Computed values

r2SCAN predicts that crystalline AlNb on an amorphous ZrO<sub>2</sub> substrate, with 4.5 interfacial O atoms per nm² (remark: a learned potential made the glass) has a work function of the parted electrode of 4.582 eV and a unrelaxed work of separation of 3.129 J/m². r2SCAN gives largely disordered PbPt on an amorphous HfO<sub>2</sub> substrate, with 2 interfacial O atoms per nm² (remark: a learned potential made the glass) a work function of the parted electrode of 4.719 eV and a unrelaxed work of separation of 1.839 J/m². r2SCAN gives MnZr on an amorphous Al<sub>2</sub>O<sub>3</sub> substrate (remark: a learned potential made the glass) a work function of the parted electrode of 3.333 eV and a unrelaxed work of separation of 3.053 J/m². r2SCAN gives Y<sub>3</sub>Ir on an amorphous Al<sub>2</sub>O<sub>3</sub> substrate (remark: a learned potential made the glass) a work function of the parted electrode of 2.874 eV. r2SCAN gives crystalline TaVC<sub>2</sub> on an amorphous HfO<sub>2</sub> substrate, with 2 interfacial O atoms per nm² (remark: a learned potential made the glass) a work function of the parted electrode of 5.178 eV and a unrelaxed work of separation of 2.835 J/m². r2SCAN gives Y<sub>3</sub>Ta on an amorphous HfO<sub>2</sub> substrate (remark: a learned potential made the glass) a work function of the parted electrode of 3.025 eV. r2SCAN predicts that HfTi on amorphous HfO2 (remark: a learned potential made the glass) has a work function of the parted electrode of 3.572 eV and a unrelaxed work of separation of 4.142 J/m². r2SCAN gives crystalline Ru<sub>3</sub>Pt on an amorphous HfSiO<sub>4</sub> substrate, with 7 interfacial O atoms per nm² (remark: a learned potential made the glass) a work function of the parted electrode of 6.115 eV and a unrelaxed work of separation of 0.580 J/m². r2SCAN predicts that largely disordered VZr on amorphous ZrO2 (remark: a learned potential made the glass) has a work function of the parted electrode of 3.676 eV and a unrelaxed work of separation of 4.516 J/m². r2SCAN gives crystalline HfN on an amorphous HfO<sub>2</sub> substrate (remark: a learned potential made the glass) a work function of the parted electrode of 4.762 eV and a unrelaxed work of separation of 1.144 J/m². r2SCAN gives crystalline HfTa on an amorphous HfO<sub>2</sub> substrate, with 7 interfacial O atoms per nm² (remark: a learned potential made the glass) a work function of the parted electrode of 4.322 eV and a unrelaxed work of separation of 3.422 J/m². r2SCAN predicts that crystalline Cr<sub>3</sub>Ir on an amorphous Al<sub>2</sub>O<sub>3</sub> substrate, with 2 interfacial O atoms per nm² (remark: a learned potential made the glass) has a work function of the parted electrode of 4.839 eV and a unrelaxed work of separation of 2.236 J/m². r2SCAN gives crystalline MoAlC<sub>2</sub> on an amorphous HfO<sub>2</sub> substrate, with 7 interfacial O atoms per nm² (remark: a learned potential made the glass) a work function of the parted electrode of 5.689 eV. r2SCAN gives crystalline IrPd on an amorphous ZrO<sub>2</sub> substrate, with 2 interfacial O atoms per nm² (remark: a learned potential made the glass) a work function of the parted electrode of 5.986 eV and a unrelaxed work of separation of 1.996 J/m². r2SCAN predicts that largely disordered Zr3Mo on amorphous ZrO2 with 7 O/nm² between them (remark: a learned potential made the glass) has a work function of the parted electrode of 3.624 eV. r2SCAN gives crystalline AlTi on an amorphous ZrO<sub>2</sub> substrate, with 7 interfacial O atoms per nm² (remark: a learned potential made the glass) a work function of the parted electrode of 4.479 eV and a unrelaxed work of separation of 3.026 J/m². r2SCAN gives CoSi3 on amorphous ZrO2 (remark: a learned potential made the glass) a work function of the parted electrode of 4.724 eV and a unrelaxed work of separation of 1.769 J/m². r2SCAN predicts that crystalline Hf<sub>3</sub>Tl on an amorphous Al<sub>2</sub>O<sub>3</sub> substrate (remark: a learned potential made the glass) has a work function of the parted electrode of 3.946 eV and a unrelaxed work of separation of 3.436 J/m². r2SCAN predicts that Sc<sub>3</sub>Ir on an amorphous HfO<sub>2</sub> substrate (remark: a learned potential made the glass) has a work function of the parted electrode of 3.099 eV and a unrelaxed work of separation of 3.721 J/m². r2SCAN predicts that crystalline Zr<sub>3</sub>Pb on an amorphous ZrO<sub>2</sub> substrate (remark: a learned potential made the glass) has a work function of the parted electrode of 3.545 eV and a unrelaxed work of separation of 3.973 J/m². r2SCAN predicts that crystalline TaWC<sub>2</sub> on an amorphous ZrO<sub>2</sub> substrate (remark: a learned potential made the glass) has a work function of the parted electrode of 3.851 eV and a unrelaxed work of separation of 1.921 J/m². r2SCAN predicts that crystalline OsTc on an amorphous HfO<sub>2</sub> substrate, with 7 interfacial O atoms per nm² (remark: a learned potential made the glass) has a work function of the parted electrode of 5.945 eV and a unrelaxed work of separation of 1.465 J/m². r2SCAN predicts that crystalline MoC on an amorphous ZrO<sub>2</sub> substrate, with 4.5 interfacial O atoms per nm² (remark: a learned potential made the glass) has a work function of the parted electrode of 5.500 eV. r2SCAN predicts that crystalline Ni<sub>3</sub>Pt on an amorphous ZrO<sub>2</sub> substrate (remark: a learned potential made the glass) has a work function of the parted electrode of 4.911 eV and a unrelaxed work of separation of 1.581 J/m².